Calculated properties

At the r²SCAN level, N at the coincidence interface of Cu(111) with O-terminated α-quartz SiO2(0001) (one solute atom per 0.66 nm², matched at 4:1 surface cells, rotated by 0°, SiO2 strained by 2.8% and 2.8%) (remark: not checked against measurements; an idealized interface, with no sites tried inside the SiO2) shows an E_seg,min (from a bulk Cu interstitial site, negative if bound) of -0.62 eV. At the r²SCAN level, H segregated at the Σ9 (114)[11̄0] symmetric tilt grain boundary in fcc Cu (lowest-energy interstitial site, one solute atom per 1.08 nm²) (remark: this method missed its lab check) shows a solute segregation energy, referenced to an interstitial site in bulk Cu (negative values favour segregation) of -0.11 eV. According to r²SCAN, O impurity at the coincidence interface of (111)-oriented Cu and (110)-oriented W (most strongly binding interstitial site, one solute atom every 1.11 nm², supercell of 10:8 surface cells, 5.3° in-plane rotation, -0.3% and -2.3% strain on the W side) (remark: not checked against measurements; an idealized interface, with no sites tried inside the W) has a solute segregation energy, referenced to an interstitial site in bulk Cu (negative values favour segregation) of -1.28 eV. According to r²SCAN, H at the Cu(111)/TaN(0001) coincidence interface with N-terminated WC-type TaN (on the most strongly compressed Cu site, 0.66 nm²/solute, 4:3 matched surface cells, rotated 30°, TaN strained by -0.6%/-0.6%) (remark: not checked against measurements; an idealized interface, with no sites tried inside the TaN) has a solute segregation energy, referenced to an interstitial site in bulk Cu (negative values favour segregation) of -0.56 eV.